polar Pca2_1 Hf$_{0.5}$Zr$_{0.5}$O$_{2}$(001) slab between the O faces of two IrO$_{2}$(100) electrodes shorted together, 8 cation planes thick, ordered alloy, rutile IrO2 strained to fit the film, abrupt single-domain model, polarization counted from cubic fluorite, with 1/2 O removed and 1/2 F added for each outermost cation at its top interface, polarized toward the top interface / r²SCAN+rVV10 (remark: not checked against measurements; the film became distorted at an interface) / mean out-of-plane polar shift between the cation and anion sublattices in the bulk 0.29 Å
ferroelectric Pca2_1 HfO$_{2}$(001) film sandwiched between Cr(110) electrodes under short-circuit conditions, monodomain film of 8 cation layers, body-centered cubic chromium strained to match it, abrupt interfaces, cubic fluorite as the nonpolar reference / r²SCAN+rVV10 (remark: not checked against measurements) / mean out-of-plane polar shift between the cation and anion sublattices in the bulk 0.29 Å
short-circuited metal-insulator-metal stack (metal: W(110), insulator: wurtzite Al$_{0.67}$Sc$_{0.33}$N(0001)), 8 cation planes thick, ordered alloy with zigzag chains of the rarer cation, bcc W strained to fit the film, abrupt single-domain model, with 2/3 N added for each outermost cation at its top interface, polarized away from the top interface / r²SCAN+rVV10 (remark: not checked against measurements) / mean out-of-plane polar shift between the cation and anion sublattices in the bulk 0.50 Å